compound  space group  case  method  result  measured
lead hexafluorozirconate  Cmme, No. 67  -  mBJ  calculated electronic band gap 6.26 eV  -
tungsten disulphide  P-6m2, No. 187  at p = 1.5 GPa  r2SCAN+D3(BJ)  calculated lowest direct bandgap 1.994 eV  WS2 (P63/mmc) at ambient pressure: smallest direct gap = 2.0 eV (300 K, A exciton transition energy, exciton binding not added)